According to r²SCAN, cubic Ho3Os4Si13 in Pm-3n has an imaginary part of the interband dielectric function at 3 eV of 17 and an imaginary part of the interband dielectric function at 5 eV of 16. At the r2SCAN+U level, Tl3PbNi2F9 in P-3m1 shows a hole effective mass in the ab plane of 3.4 m0 and a hole eff. mass (c direction) of 17 m0. According to r²SCAN, CaPd2Al4 in P42/mnm (remark: metallic, and in good metals electrons carry most of the heat) has a K/μ of 3.96, a speed of longitudinal sound waves of 5.25 km/s, a shear sound velocity of 2.28 km/s, a Debye-averaged speed of sound of 2.58 km/s, a characteristic Debye temperature Θ of 295 K and a theoretical minimum κL of 0.81 W/m-K. According to r²SCAN, hexagonal Pt2NbGa in P6_3/mmc has an imaginary part of the interband dielectric function at 0.5 eV of 3.1, an imaginary part of the interband dielectric function at 0.75 eV of 11, an imaginary part of the interband dielectric function at 1 eV of 23, an imaginary part of the interband dielectric function at 1.25 eV of 22, an imaginary part of the interband dielectric function at 1.5 eV of 14 and an imaginary part of the interband dielectric function at 2 eV of 25.